Calculated properties

| Formula | Symmetry | System | Method | Electronic density of states near the Fermi level (within about 0.4 eV) [states/eV per atom] |
|---|---|---|---|---|
| Cu3RhMg4 | P4/mmm | Au_Rh, 1 of 4 replaced | MS-PBEl | 0.354 |